orthorhombic PW by PBEsol => formation energy -0.47 eV per atom
PdNiSi2 (Pmn21), (010) surface, 10.7 Å film by PBEsol => density of states within about 0.2 eV of the Fermi level 0.338 states/eV per atom
Ge2Pb3Si (P3m1), neutral germanium antisite on the lead site (next to 1 Ge and 3 Si), 24-atom cell by PBE => density of states within about 0.4 eV of the Fermi level 0.181 states/eV per atom
(100) t-O2Zr surface, 7.2 Å film by PBEsol => ionization energy 5.91 eV